Q: What does DFT-PBEsol give for FeTaO2S2 in P2/m (constrained to the FeTaO2Se2 lattice)?
A: The net moment is 0.03 μB per atom.

Q: What does MS2 give for Ti2CrCN2 in P-3m1?
A: The net moment is 0.43 μB per atom.

Task: estimate the r2SCAN+rVV10 result for CaMnO2 in R-3m (constrained to the EuMnO2 lattice).
Answer: net moment 1.25 μB per atom

Q: What does DFT-PBE give for CaBeCoGe2 in P4/nmm?
A: The net moment is 0.00 μB per atom.

Task: estimate the HSEsol result for FeCo3S8 in R-3 (-2% equibiaxial strain in (0001)).
Answer: net moment 0.25 μB per atom

Task: estimate the PBE+U result for K2FeSe2O6 in R-3m.
Answer: net moment 0.00 μB per atom

Task: estimate the DFT-PBE result for MoFeB2 in Pmc21.
Answer: net moment 0.38 μB per atom

Task: estimate the PBE+U result for Rb2LiFeF6 in P-3m1.
Answer: net moment 0.50 μB per atom